r²SCAN gives a Ga atom (bonded to 5 O at 1.82 to 2.12 Å) in a-InGaZnO4 obtained at a quenching rate of 270 K ps⁻¹ (melt-quench model no. 8, without defects) (remark: such values missed their lab check; a learned potential made the glass) a ⁷¹Ga quadrupolar coupling constant C_Q of 20.1 MHz and a ηQ of 0.78.